Relaxed structures from a DFT study of Cr on Al's site at the threading screw (c-type) dislocation in AlN (P63mc)

They can include metastable forms and reference structures, such as a clean host or a free molecule. Learned potentials proposed many of the starting structures, and made any amorphous part.

The defect in the dipole's cell (Al335CrN336, charge -1, net moment 4 μB), relaxed in r2SCAN:
672
Lattice="17.0646 -18.8737 2.4891 20.2065 18.8737 -2.4891 0 0 9.9566" pbc="T T T"
N 26.644 11.68 -1.413
N 17.379 11.671 -1.342
N 15.85 14.325 -1.344
N 20.462 11.689 -1.212
N 23.554 11.692 -1.236
N 18.92 14.396 -1.121
N 22.012 14.401 -1.06
Al 14.231 9.894 -1.028
Al 26.672 9.876 -0.865
Al 15.801 7.225 -0.823
Al 17.352 9.886 -0.77
Al 15.798 12.544 -0.84
N 20.465 17.108 -0.819
Al 25.119 7.185 -0.732
Al 20.454 9.887 -0.655
Al 23.562 9.886 -0.686
Al 25.12 12.576 -0.675
Al 17.347 4.506 -0.55
Al 18.901 7.191 -0.644
Al 22.01 7.188 -0.613
Al 18.901 12.584 -0.636
Al 22.009 12.584 -0.58
Al 20.455 4.497 -0.456
Al 23.576 4.489 -0.504
Al 17.347 15.268 -0.544
Al 20.454 15.28 -0.409
Al 18.904 1.81 -0.22
Al 22.019 1.806 -0.205
N 31.255 1.866 -0.066
N 4.92 4.509 -0.114
Al 23.53 -0.883 0.13
Al 1.811 0.887 0.073
Al 4.903 0.884 0.082
Al 35.975 0.892 0.105
N 7.984 4.617 0.093
Al 14.119 -0.923 0.206
Al 7.944 0.927 0.248
Al 32.824 0.916 0.156
N 9.337 2.076 0.173
N 32.84 4.508 0.216
Al 26.58 -0.913 0.311
N 9.599 7.21 0.401
Al 15.769 -3.581 0.501
Al 25.083 -3.588 0.537
Al 6.457 3.597 0.476
N 11.156 9.894 0.542
N 11.069 -4.504 0.605
N 11.16 4.507 0.588
N 29.794 -4.499 0.655
Al 29.718 -1.471 0.745
Al 11.065 1.499 0.674
N 29.726 4.477 0.713
Al 12.667 -3.531 0.829
Al 7.981 6.352 0.806
N 12.71 7.208 0.759
Al 26.604 -6.336 0.893
Al 28.084 -3.755 0.946
Al 31.324 3.466 0.935
Al 9.45 3.774 0.881
N 28.194 7.18 0.897
N 14.259 9.903 0.874
N 12.873 1.964 1.041
N 26.636 9.871 1.034
N 7.98 -4.489 1.058
N 31.527 -1.956 1.072
N 26.63 4.469 1.149
N 14.281 4.556 1.1
N 15.816 7.214 1.077
N 17.361 9.904 1.129
N 15.804 12.609 1.056
Al 11.133 -6.29 1.185
N 9.564 -1.74 1.224
Al 11.119 6.308 1.166
N 25.087 7.18 1.164
N 20.451 9.896 1.246
N 23.544 9.892 1.214
N 25.094 12.593 1.228
Al 9.574 -8.996 1.329
Al 29.742 -6.288 1.262
N 4.904 -4.478 1.344
N 28.227 1.688 1.301
N 17.344 4.475 1.35
Al 29.786 6.253 1.302
N 18.901 7.185 1.257
N 21.995 7.182 1.288
Al 12.673 9.004 1.315
N 18.905 12.612 1.264
N 21.999 12.602 1.32
N 17.344 15.326 1.349
N 20.442 4.473 1.446
N 23.544 4.471 1.399
Al 9.567 -3.622 1.514
N 6.434 -1.777 1.525
Al 28.225 8.967 1.477
Al 14.22 11.699 1.464
N 20.449 15.307 1.49
Al 8.018 -6.305 1.556
Al 31.338 -3.666 1.613
N 34.442 -1.773 1.585
N 15.767 1.749 1.586
N 25.078 1.765 1.595
Al 28.22 3.57 1.599
Al 12.704 3.684 1.56
Al 14.236 6.348 1.576
Al 15.786 9.013 1.618
N 3.357 -1.77 1.658
N 18.878 1.769 1.68
N 21.985 1.769 1.695
Al 26.669 6.28 1.654
Al 25.108 8.975 1.726
Al 26.654 11.644 1.67
Al 17.335 11.7 1.737
Al 15.753 14.411 1.71
Al 17.334 6.3 1.816
Al 18.892 8.993 1.798
Al 22.001 8.988 1.838
Al 23.554 11.681 1.841
Al 6.47 -3.612 1.915
Al 15.772 3.609 1.92
Al 20.445 6.293 1.919
Al 23.557 6.288 1.873
Al 20.444 11.691 1.864
N 17.301 -0.93 2
N 20.423 -0.924 1.994
N 23.528 -0.932 2.034
N 1.815 0.928 1.974
N 4.91 0.93 1.988
N 32.924 0.907 1.999
N 35.988 0.94 1.999
Al 25.115 3.598 1.985
Al 18.874 14.397 1.955
Al 21.997 14.382 2.016
Al 3.359 -3.6 2.067
N 14.095 -0.976 2.125
N 7.95 0.939 2.113
Al 18.884 3.602 2.084
Al 21.997 3.599 2.104
Al 7.885 -0.888 2.223
N 26.579 -0.947 2.179
Al 32.819 -0.932 2.166
Al 10.673 -0.72 2.204
Al 14.135 0.947 2.193
Al 20.427 17.078 2.25
N 18.877 -14.371 2.321
N 18.87 -3.61 2.268
N 21.984 -3.612 2.289
Al 4.896 -0.911 2.329
Al 35.962 -0.898 2.338
Al 29.399 0.741 2.331
Al 17.315 0.911 2.344
Al 26.558 0.884 2.295
N 15.757 -14.367 2.411
N 20.429 -6.294 2.445
N 15.752 -3.618 2.397
N 25.095 -3.621 2.441
Al 1.802 -0.906 2.359
Al 20.431 0.91 2.381
Al 23.535 0.909 2.377
N 10.975 0.997 2.435
N 6.478 3.622 2.382
N 17.32 -11.684 2.511
N 20.43 -11.676 2.482
N 18.875 -8.987 2.522
N 17.319 -6.298 2.498
N 23.543 -6.302 2.542
N 29.634 -1.031 2.535
N 23.525 -11.645 2.603
N 15.768 -9.001 2.636
N 21.982 -8.976 2.555
N 14.203 -11.675 2.695
N 25.1 -8.994 2.736
N 14.208 -6.34 2.697
N 12.638 -3.683 2.735
Al 15.742 -1.768 2.735
Al 18.87 -1.78 2.675
Al 21.979 -1.781 2.697
Al 3.359 1.784 2.664
Al 34.392 1.76 2.744
N 9.555 3.698 2.74
N 8.027 6.329 2.706
Al 20.425 -15.294 2.846
N 26.644 -6.326 2.792
N 28.174 -3.702 2.803
Al 25.065 -1.782 2.829
Al 6.438 1.786 2.77
N 31.277 3.649 2.841
Al 17.322 -15.293 2.86
N 12.642 -8.995 2.893
Al 20.429 -4.476 2.922
Al 14.218 -15.302 3.024
Al 18.878 -12.596 3.028
N 11.078 -11.686 3.007
Al 17.328 -4.479 2.974
Al 23.53 -4.481 3.01
Al 9.494 1.852 3.043
Al 4.91 4.487 2.962
Al 15.775 -12.598 3.131
Al 21.972 -12.585 3.077
Al 17.334 -9.899 3.146
Al 20.428 -9.886 3.108
Al 18.882 -7.184 3.076
Al 21.976 -7.175 3.103
N 11.085 -6.306 3.086
Al 28.116 -1.849 3.112
N 11.16 6.282 3.067
Al 23.515 -9.868 3.224
N 9.536 -8.996 3.227
Al 15.791 -7.207 3.199
N 29.777 -6.275 3.162
Al 14.243 -4.541 3.182
Al 7.979 4.525 3.225
N 29.731 6.274 3.201
N 12.71 8.978 3.216
Al 14.23 -9.897 3.33
Al 25.069 -7.195 3.283
Al 26.601 -4.517 3.295
Al 12.727 -1.961 3.322
Cr 31.411 1.742 3.329
Al 32.875 4.494 3.256
Al 12.672 -12.603 3.388
N 9.425 -3.727 3.384
N 28.192 8.979 3.377
N 14.263 11.683 3.361
Al 26.634 -9.872 3.474
Al 12.679 -7.209 3.484
N 7.958 -6.334 3.457
N 31.288 -3.514 3.507
N 12.671 3.526 3.458
N 28.056 3.675 3.476
N 14.25 6.276 3.471
Al 9.567 7.198 3.472
N 15.808 8.983 3.516
Al 11.123 -9.911 3.633
Al 28.186 -7.18 3.581
N 26.608 6.318 3.555
N 25.081 8.99 3.626
Al 11.125 9.897 3.622
N 17.363 11.689 3.632
N 26.636 11.665 3.57
N 15.825 14.402 3.593
Al 11.101 -4.519 3.671
Al 11.075 4.501 3.686
N 17.347 6.272 3.715
N 18.904 8.98 3.698
N 21.996 8.985 3.739
N 23.549 11.697 3.742
Al 9.568 -7.218 3.844
Al 29.699 -4.482 3.754
N 6.43 -3.579 3.825
N 10.964 -1.374 3.802
N 15.785 3.565 3.81
Al 29.747 4.454 3.765
N 20.442 6.276 3.819
N 23.532 6.278 3.775
Al 12.664 7.198 3.849
N 20.456 11.693 3.765
N 25.061 3.572 3.895
N 18.91 14.402 3.857
N 22.011 14.404 3.918
N 3.34 -3.573 3.968
N 29.487 1.245 4.017
N 18.882 3.575 3.982
N 21.975 3.574 4.003
Al 28.221 7.184 3.964
Al 14.227 9.895 3.952
N 7.906 -0.87 4.07
N 32.727 -0.823 4.095
N 14.124 0.867 4.107
Al 26.665 9.868 4.116
Al 15.785 12.593 4.114
Al 7.967 -4.6 4.174
Al 9.288 -2.059 4.207
Al 31.03 -1.692 4.221
N 4.882 -0.877 4.229
N 35.94 -0.864 4.233
N 26.487 0.844 4.155
N 17.305 0.877 4.237
Al 14.198 4.492 4.153
Al 15.776 7.198 4.154
Al 25.094 7.21 4.246
Al 17.338 9.892 4.202
N 20.47 17.108 4.152
N 1.791 -0.877 4.259
N 20.415 0.88 4.279
N 23.492 0.872 4.276
Al 12.459 1.768 4.264
Al 27.876 2.011 4.338
Al 26.613 4.574 4.259
Al 18.885 7.192 4.331
Al 20.446 9.89 4.322
Al 23.553 9.894 4.292
Al 18.895 12.587 4.34
Al 25.118 12.578 4.303
Al 4.899 -4.505 4.421
Al 17.313 4.497 4.425
Al 21.994 7.194 4.366
Al 22.005 12.587 4.398
Al 17.342 15.279 4.424
Al 20.431 4.499 4.522
Al 23.536 4.501 4.478
N 15.805 -1.825 4.631
N 18.892 -1.81 4.574
N 22.001 -1.812 4.598
Al 34.318 -1.764 4.605
N 3.387 1.811 4.564
Al 15.706 1.805 4.605
Al 20.455 15.28 4.566
N 20.434 -15.259 4.747
Al 3.341 -1.806 4.742
Al 6.431 -1.811 4.662
N 25.128 -1.817 4.73
N 6.523 1.809 4.671
Al 18.858 1.808 4.75
Al 25.037 1.803 4.731
N 34.449 1.848 4.659
N 17.324 -15.254 4.76
N 20.442 -4.498 4.823
Al 21.966 1.808 4.778
N 14.207 -15.255 4.919
N 18.883 -12.574 4.928
N 17.332 -4.507 4.874
N 23.562 -4.503 4.913
N 9.703 1.857 4.901
N 4.944 4.5 4.865
N 15.767 -12.572 5.029
N 21.99 -12.568 4.978
N 17.332 -9.894 5.045
N 20.439 -9.881 5.01
N 18.886 -7.193 4.976
N 21.996 -7.186 5.005
N 28.284 -1.878 4.964
N 23.544 -9.874 5.124
N 15.789 -7.228 5.098
N 14.267 -4.617 5.079
Al 17.348 -0.882 5.072
Al 20.443 -0.883 5.072
Al 23.554 -0.882 5.12
Al 1.82 0.888 5.05
Al 4.937 0.881 5.072
Al 35.989 0.897 5.07
N 8.061 4.516 5.115
Al 17.323 -17.086 5.157
N 14.211 -9.882 5.228
N 25.108 -7.203 5.18
N 26.676 -4.525 5.186
N 12.913 -2.077 5.155
Al 14.306 -0.928 5.232
Al 26.74 -0.918 5.239
Al 8.132 0.922 5.177
N 32.904 4.626 5.151
N 12.652 -12.555 5.277
Al 18.891 -3.578 5.347
Al 32.913 1.02 5.27
N 31.463 2.115 5.312
Al 18.877 -14.393 5.4
N 26.67 -9.885 5.373
N 12.65 -7.211 5.386
Al 21.994 -3.578 5.366
N 9.612 7.197 5.37
Al 15.77 -14.398 5.487
N 11.09 -9.901 5.534
N 28.236 -7.198 5.48
Al 20.436 -6.276 5.524
Al 15.793 -3.597 5.462
Al 25.1 -3.578 5.529
Al 6.481 3.58 5.471
N 11.158 9.886 5.521
Al 17.333 -11.698 5.589
Al 20.428 -11.686 5.56
Al 18.885 -8.986 5.599
Al 21.979 -8.974 5.636
Al 17.341 -6.288 5.572
Al 23.539 -6.277 5.624
N 11.09 -4.507 5.571
N 29.801 -4.495 5.649
N 11.18 4.503 5.579
Al 23.515 -11.668 5.691
Al 15.795 -9.008 5.715
N 9.539 -7.207 5.744
Al 11.184 -1.502 5.654
N 29.689 4.521 5.668
N 12.706 7.193 5.745
Al 14.23 -11.688 5.765
Al 25.082 -8.984 5.815
Al 14.268 -6.354 5.79
Al 29.757 1.537 5.792
Al 9.582 3.529 5.802
Al 8.021 6.296 5.777
Al 26.64 -6.291 5.865
Al 12.8 -3.775 5.864
Al 28.196 -3.525 5.87
Al 31.414 3.806 5.941
N 28.178 7.214 5.866
N 14.261 9.885 5.851
Al 12.677 -9.007 5.969
N 9.376 -1.964 6.019
N 14.267 4.488 6.036
N 15.81 7.19 6.05
N 26.642 9.901 6.016
N 15.845 12.547 6.015
Al 11.121 -11.706 6.089
Al 11.13 -6.31 6.15
N 7.968 -4.556 6.078
N 25.072 7.215 6.147
N 17.369 9.877 6.102
N 31.296 -1.69 6.22
N 12.683 1.739 6.203
N 27.934 1.984 6.157
N 26.586 4.567 6.164
Al 11.116 6.287 6.156
N 18.902 7.179 6.233
N 20.455 9.891 6.224
N 23.543 9.905 6.192
N 18.92 12.594 6.242
N 25.106 12.606 6.203
Al 9.575 -9.005 6.303
Al 29.738 -6.27 6.252
N 4.903 -4.472 6.322
N 17.343 4.478 6.328
Al 29.767 6.302 6.267
N 21.993 7.185 6.267
Al 12.675 8.992 6.293
N 22.009 12.604 6.298
N 17.39 15.295 6.335
N 20.441 4.473 6.424
N 23.533 4.475 6.378
Al 14.238 11.678 6.43
Al 9.545 -3.685 6.54
Al 31.302 -3.575 6.522
N 34.451 -1.765 6.509
N 15.815 1.777 6.51
Al 12.681 3.62 6.491
Al 14.23 6.303 6.529
Al 28.227 8.994 6.457
N 20.476 15.303 6.466
Al 8.012 -6.347 6.558
N 3.37 -1.767 6.643
N 6.481 -1.749 6.558
N 25.076 1.751 6.626
Al 28.161 3.701 6.649
Al 15.787 8.993 6.59
Al 26.677 11.683 6.648
N 18.891 1.772 6.652
N 21.988 1.768 6.68
Al 26.651 6.346 6.657
Al 25.108 9.003 6.709
Al 17.36 11.661 6.713
Al 15.845 14.294 6.706
Al 17.335 6.298 6.794
Al 18.899 8.982 6.776
Al 22.006 8.989 6.816
Al 20.458 11.683 6.843
Al 23.566 11.691 6.82
Al 6.476 -3.608 6.894
Al 15.777 3.612 6.897
Al 20.447 6.291 6.898
Al 23.555 6.295 6.852
Al 18.916 14.374 6.935
Al 3.363 -3.598 7.049
N 17.345 -0.929 6.978
N 20.447 -0.924 6.973
N 23.564 -0.931 7.016
N 1.832 0.927 6.95
N 4.951 0.931 6.966
N 36.004 0.938 6.972
Al 25.108 3.605 6.964
Al 22.02 14.381 6.995
N 17.338 -17.054 7.057
N 14.301 -0.94 7.097
N 8.157 0.976 7.097
N 32.951 0.958 7.129
Al 18.888 3.603 7.059
Al 21.998 3.599 7.086
N 18.886 -3.611 7.248
N 26.765 -0.971 7.163
Al 8.113 -0.947 7.166
Al 32.993 -0.874 7.198
Al 11.577 0.716 7.184
Al 14.364 0.886 7.206
Al 26.712 0.949 7.249
Al 20.48 17.071 7.237
N 18.889 -14.372 7.3
N 21.998 -3.613 7.266
Al 1.817 -0.906 7.336
Al 4.932 -0.909 7.311
Al 35.989 -0.9 7.314
Al 30.22 -0.674 7.256
Al 17.352 0.912 7.319
N 15.776 -14.354 7.388
N 20.438 -6.296 7.424
N 15.775 -3.621 7.369
N 25.116 -3.618 7.426
N 11.274 -1 7.415
Al 20.443 0.91 7.361
Al 23.55 0.909 7.367
N 6.498 3.618 7.366
N 17.331 -11.679 7.489
N 20.442 -11.681 7.461
N 18.883 -8.988 7.5
N 21.992 -8.985 7.535
N 17.329 -6.3 7.473
N 23.552 -6.3 7.524
N 23.55 -11.676 7.587
N 15.778 -8.989 7.615
N 29.857 1.034 7.564
Al 3.382 1.783 7.638
N 14.226 -11.639 7.666
N 25.106 -9.001 7.712
N 14.225 -6.326 7.69
N 12.695 -3.698 7.724
Al 18.896 -1.781 7.657
Al 22.002 -1.782 7.672
Al 6.509 1.768 7.705
N 9.612 3.681 7.708
N 8.04 6.338 7.668
Al 17.332 -15.289 7.838
Al 20.439 -15.295 7.824
N 26.661 -6.336 7.757
N 28.231 -3.676 7.778
Al 15.813 -1.785 7.756
Al 25.133 -1.765 7.764
Al 34.477 1.805 7.757
N 31.333 3.747 7.796
N 12.646 -8.983 7.87
Al 17.342 -4.484 7.949
Al 20.44 -4.478 7.901
Al 4.921 4.479 7.944
Al 14.231 -15.258 7.987
Al 18.886 -12.595 8.006
N 11.084 -11.665 7.995
Al 23.544 -4.476 7.992
Al 12.755 -1.853 8.028
Al 31.402 1.895 8.047
Al 15.786 -12.584 8.105
Al 21.984 -12.595 8.058
Al 17.341 -9.895 8.125
Al 20.434 -9.889 8.087
Al 18.889 -7.185 8.054
Al 21.984 -7.179 8.082
N 11.089 -6.279 8.051
N 11.164 6.302 8.058
Al 23.528 -9.886 8.201
N 9.538 -8.971 8.205
Al 15.802 -7.2 8.186
N 29.783 -6.297 8.153
Al 14.272 -4.525 8.21
Al 26.63 -4.529 8.227
Al 8.006 4.538 8.154
N 29.736 6.288 8.168
N 12.713 8.987 8.193
Al 14.242 -9.873 8.309
Al 25.08 -7.199 8.253
Al 9.523 1.958 8.296
Al 32.918 4.529 8.283
N 14.269 11.675 8.332
Al 12.711 -12.528 8.371
Al 26.637 -9.885 8.45
N 31.452 -3.715 8.397
N 9.578 -3.526 8.438
Al 28.159 -1.947 8.357
N 12.824 3.725 8.361
N 14.291 6.331 8.431
N 28.195 8.979 8.357
Al 12.683 -7.195 8.457
N 7.998 -6.274 8.453
N 28.228 3.54 8.539
Al 9.568 7.201 8.455
N 15.821 8.996 8.492
Al 11.124 -9.887 8.612
Al 28.19 -7.189 8.564
Al 11.147 4.516 8.645
N 26.647 6.276 8.553
N 25.095 8.98 8.607
Al 11.123 9.891 8.6
Al 11.174 -4.501 8.668
Al 29.78 -4.497 8.71
N 17.362 6.279 8.697
N 18.914 8.975 8.678
N 22.004 8.98 8.717
Al 9.585 -7.194 8.834
N 6.463 -3.563 8.785
N 29.92 -1.373 8.834
N 11.286 1.372 8.78
N 15.819 3.578 8.807
Al 29.829 4.497 8.777
N 20.455 6.273 8.798
N 23.548 6.27 8.751
Al 12.681 7.211 8.815
N 3.365 -3.572 8.947
N 25.106 3.564 8.856
N 32.995 -0.88 9.045
N 18.908 3.574 8.959
N 22.004 3.572 8.984
Al 28.235 7.183 8.957
Al 8.049 -4.491 9.132
N 8.123 -0.866 9.082
N 14.345 0.869 9.053
Al 31.601 -2.044 9.218
Al 9.784 -1.77 9.242
N 1.831 -0.877 9.235
N 4.943 -0.876 9.204
N 36.016 -0.872 9.212
N 17.367 0.879 9.219
N 26.759 0.867 9.156
Al 12.961 2.057 9.186
Al 26.7 4.479 9.223
Al 14.281 4.597 9.152
N 20.456 0.881 9.26
N 23.573 0.877 9.259
Al 28.475 1.735 9.275
Al 4.933 -4.493 9.397
N 3.365 1.814 9.536
Al 6.54 -1.803 9.578
N 18.867 -1.808 9.557
N 21.982 -1.811 9.571
Al 34.466 -1.81 9.65
N 6.448 1.825 9.601
Al 15.816 1.811 9.647
Al 25.182 1.799 9.647
N 34.429 1.832 9.632
N 17.332 -15.254 9.739
N 20.444 -15.26 9.723
Al 3.387 -1.805 9.713
N 15.73 -1.808 9.658
N 25.077 -1.822 9.661
N 20.429 -4.496 9.801
N 14.22 -15.23 9.886
N 18.884 -12.572 9.906
N 17.309 -4.497 9.852
N 23.543 -4.505 9.892
N 12.549 -1.857 9.885
N 15.772 -12.56 10.006
N 21.993 -12.575 9.958
N 17.326 -9.882 10.025
N 20.435 -9.881 9.988
N 18.876 -7.188 9.955
N 21.986 -7.188 9.981
Al 17.342 -17.086 10.138
N 23.538 -9.88 10.098
N 15.766 -7.195 10.083
N 26.612 -4.608 10.123
N 14.19 -4.516 10.1
Al 17.313 -0.88 10.061
Al 20.43 -0.883 10.05
N 14.211 -9.869 10.208
N 25.087 -7.226 10.152
N 27.981 -2.058 10.197
N 12.67 -12.535 10.27
Al 18.876 -3.576 10.325
Al 21.982 -3.577 10.345
Al 18.885 -14.392 10.378
N 26.666 -9.886 10.352
N 12.637 -7.197 10.355
Al 15.784 -14.383 10.466
Al 20.431 -11.687 10.538
N 11.091 -9.887 10.51
N 28.223 -7.203 10.467
Al 20.429 -6.274 10.502
Al 17.336 -11.689 10.568
Al 18.882 -8.982 10.578
Al 21.975 -8.975 10.612
Al 17.331 -6.278 10.555
Al 23.529 -6.282 10.598
Al 23.519 -11.672 10.661
Al 15.788 -8.986 10.696
N 9.542 -7.196 10.732
Al 14.244 -11.67 10.756
Al 25.072 -8.997 10.792
Al 14.228 -6.297 10.762
Al 12.677 -8.99 10.948
Al 11.127 -11.688 11.066
N 17.327 -17.057 12.036
